Computed values

| compound | space group | system | theory | result |
|---|---|---|---|---|
| spinel CuAl5S8 | - | (210) facet, top layer S, then Al2S2 (out of Al2S3) and Cu and, on the other side, top layer S (out of Al2S4), then Al | r²SCAN | mean surface energy 0.69 J/m²; mean tensile surface stress averaged over directions 0.5 N/m |
| Rh6GaAl5 | Cmmm | (021) surface, ending in half a plane of Rh over Ga and, on the other side, ending in half a plane of Rh over Al, Rh, Al, Rh, Al, Rh, Al, Rh and Al | r²SCAN | mean surface energy 2.24 J/m²; mean tensile surface stress averaged over directions 2.3 N/m |
| stannite Ag2CdGeSe4 | - | (103) facet, top layer Se, then Ge and, on the other side, top layer Ag, then Se | r²SCAN+rVV10 | mean surface energy 0.45 J/m²; mean tensile surface stress averaged over directions 0.4 N/m |
| Heusler Co2ZrSn | Fm-3m | (111) surface, ending in half a plane of Co over Zr and, on the other side, ending in half a plane of Co over Sn | r²SCAN | mean surface energy 2.21 J/m²; mean tensile surface stress averaged over directions 1.3 N/m |
| Hf3ZrO8 | I-42m | (114) facet, top layer half a plane of O, then half a plane of O and HfZr and, on the other side, top layer half a plane of O, then half a plane of O and 2 Hf | r²SCAN | mean surface energy 1.27 J/m²; filled surface states above valence top 1.12 eV; mean tensile surface stress averaged over directions 4.3 N/m |
| ZnInAsTe | R3m | (10-11) facet, top layer Te, then In and, on the other side, top layer Zn, then As | r²SCAN+rVV10 | mean surface energy 0.80 J/m²; mean tensile surface stress averaged over directions 0.2 N/m |
| BeCdSn2As4 | I-4 | (121) surface, ending in Sn over As and, on the other side, ending in As over Sn | r²SCAN+rVV10 | mean surface energy 0.77 J/m²; mean tensile surface stress averaged over directions 0.5 N/m |
| Co2VGa | Fm-3m | (111) surface, ending in V over Co and, on the other side, ending in Co over Ga | r²SCAN | mean surface energy 2.91 J/m²; mean tensile surface stress averaged over directions 2.1 N/m |
| Pd5Ge | C2/m | (001) facet, top layer Pd, then Pd and Pd and, on the other side, top layer Pd, then Pd and Ge | r²SCAN | mean surface energy 1.50 J/m²; mean tensile surface stress averaged over directions 1.0 N/m |
| Mg2B | P-3m1 | (10-10) facet, top layer MgB, then MgB and, on the other side, top layer 2 Mg, then MgB | r²SCAN | mean surface energy 1.18 J/m²; mean tensile surface stress averaged over directions 0.8 N/m |
| orthorhombic SrSnO3 | Pnma | (010) facet, top layer SrO, then O and, on the other side, top layer O, then Sn | r²SCAN | mean surface energy 1.32 J/m²; filled surface states above valence top 0.21 eV; empty surface states below conduction bottom 0.96 eV; mean tensile surface stress averaged over directions 2.1 N/m |
| ScRuGa | Imma | (011) facet, top layer half a plane of Sc, then Ru and, on the other side, top layer half a plane of Sc, then RuGa2 | r²SCAN | mean surface energy 1.97 J/m²; mean tensile surface stress averaged over directions 1.9 N/m |
| Pt8Al21 | I41/a | (110) facet, top layer Al, then Pt, Al, 2 Al (out of 3 Al) and Pt and, on the other side, top layer Al (out of 3 Al), then Al, PtAl and Al | r²SCAN | mean surface energy 1.52 J/m²; mean tensile surface stress averaged over directions 1.3 N/m |
| MgAu2 | Cmcm | (010) facet, top layer half a plane of Au, then Au and, on the other side, top layer half a plane of Au, then Mg | r²SCAN | mean surface energy 1.13 J/m²; mean tensile surface stress averaged over directions 0.9 N/m |
| Ag2CuAsO4 | P1 | (112) surface, ending in half a plane of O over O, O and O and, on the other side, ending in half a plane of O over Ag2As | r²SCAN | mean surface energy 0.54 J/m²; mean tensile surface stress averaged over directions 0.8 N/m |
| Hf3IrCu2Al3 | P-62m | (0001) facet, top layer Cu2Al3, then Hf3Ir and, on the other side, top layer Hf3Ir, then Cu2Al3 | r²SCAN | mean surface energy 2.28 J/m²; mean tensile surface stress averaged over directions 2.2 N/m |
| Ti2V2GeSi | P4mm | (101) facet, top layer V, then Ge and, on the other side, top layer Ti, then Ti and V | r²SCAN | mean surface energy 2.77 J/m²; mean tensile surface stress averaged over directions 1.5 N/m |
| Sr5Ge3 | I4/mcm | (001) facet, top layer Ge, then 2 Sr and, on the other side, top layer 2 Sr, then SrGe2 | r²SCAN | mean surface energy 0.82 J/m²; mean tensile surface stress averaged over directions -0.6 N/m |
| Ni3PdSi4 | P21/m | (100) facet, top layer half a plane of Si, then Si and Si and, on the other side, top layer half a plane of Si, then Si, Ni2Pd2, Si, Si and 2 Si | r²SCAN | mean surface energy 2.07 J/m²; mean tensile surface stress averaged over directions 2.1 N/m |
| GdTa7O19 | P-6c2 | (10-11) facet, top layer half a plane of O, then TaO, Ta (out of TaO), GdO2 (out of GdTaO3), O, 2 O (out of 3 O), O, Ta2O3, O, 2 O, O, Ta2O2, TaO, TaO and GdTaO3 and, on the other side, top layer O (out of 3 O), then TaO (out of GdTaO3), O (out of TaO), Ta2O2, O, half a plane of O and O | r²SCAN | mean surface energy 1.24 J/m²; mean tensile surface stress averaged over directions 1.0 N/m |
| Zr3Ga2 | P4/mbm | (110) facet, top layer Zr, then 2 Zr and, on the other side, top layer Ga, then Zr2Ga2 | r²SCAN | mean surface energy 2.05 J/m²; mean tensile surface stress averaged over directions 1.4 N/m |
| Ba2MgIn7 | P-4m2 | (100) facet, top layer BaIn4, then BaMgIn3 and, on the other side, top layer BaMgIn3, then BaIn4 | r²SCAN | mean surface energy 0.63 J/m²; mean tensile surface stress averaged over directions 1.2 N/m |
| YRh3B2 | P6/mmm | (0001) facet, top layer 3 Rh, then YB2 and, on the other side, top layer YB2, then 3 Rh | r²SCAN | mean surface energy 2.18 J/m²; mean tensile surface stress averaged over directions 1.9 N/m |
| Zr3Ta3N | Fd-3m | (110) surface, ending in 2 Zr over TaN and, on the other side, ending in Ta over Zr2Ta3N | r²SCAN | mean surface energy 2.04 J/m²; mean tensile surface stress averaged over directions 2.2 N/m |
| MnSn4Te5 | I4 | (130) surface, ending in Te over MnSn4Te3 | r²SCAN+rVV10 | mean surface energy 0.35 J/m²; mean tensile surface stress averaged over directions -0.2 N/m |
| Pt5InSi | P4/mmm | (100) facet, top layer Pt2In, then Pt3Si and, on the other side, top layer Pt3Si, then Pt2In | r²SCAN | mean surface energy 1.88 J/m²; mean tensile surface stress averaged over directions 2.6 N/m |
| Sr2Pd2Ge | Fdd2 | (100) facet, top layer half a plane of Ge, then Sr and, on the other side, top layer half a plane of Ge, then SrPd, SrPd, Ge and SrPd | r²SCAN | mean surface energy 0.85 J/m²; mean tensile surface stress averaged over directions 1.0 N/m |
| Mg2B24C | P-4n2 | (100) facet, top layer 2 B, then 2 B and B and, on the other side, top layer Mg2C, then 2 B | r²SCAN | mean surface energy 2.94 J/m²; filled surface states above valence top 0.65 eV; empty surface states below conduction bottom 1.70 eV; mean tensile surface stress averaged over directions -0.4 N/m |
| antiperovskite MgNi3C | - | (111) facet, top layer C, then MgNi3 and, on the other side, top layer MgNi3, then C | r²SCAN | mean surface energy 1.83 J/m²; mean tensile surface stress averaged over directions 1.5 N/m |
| C15 CaNi2 | Fd-3m | (110) surface, ending in CaNi over Ni and, on the other side, ending in Ni over CaNi | r²SCAN | mean surface energy 1.42 J/m²; mean tensile surface stress averaged over directions 0.5 N/m |
| Ba4ZrO6 | R-3c | (01-12) surface, ending in O over Ba and, on the other side, ending in O over 2 Ba | r²SCAN | mean surface energy 0.92 J/m²; empty surface states below conduction bottom 1.53 eV; mean tensile surface stress averaged over directions -0.2 N/m |
| BaP2 | P21/c | (10-1) surface, ending in Ba over Ba and P and, on the other side, ending in Ba over P | r²SCAN+rVV10 | mean surface energy 0.74 J/m²; mean tensile surface stress averaged over directions 0.8 N/m |